Rh(CH2CHCH2)2 on Rh(111) by rev-vdW-DF2 → shortest bond from adsorbate Rh to surface Rh 2.44 Å, shortest bond from adsorbate C to surface Rh 2.10 Å, longest Rh-C bond length within the adsorbate 2.20 Å, longest C-C bond length within the adsorbate 1.47 Å